Simulation summary

Compound; Space group; Functional; Result
InGeS; R-3m; r2SCAN+rVV10; "electron DOS mass 0.10 m₀; effective electron mass mn* in the direction of lowest mass 0.08 m₀; heaviest principal electron mass 0.12 m₀; CB to CB+1 separation ΔE at the CBM k-point 1.25 eV; DOS effective mass md* for holes 0.63 m₀; lowest hole effective mass in any crystal direction 0.11 m₀"
Pt2CuB; Cmcm; r2SCAN; "α²F-weighted log-average phonon energy from r2SCAN 14.3 meV; electron–phonon coupling constant times mean square phonon energy in r2SCAN 178 meV²"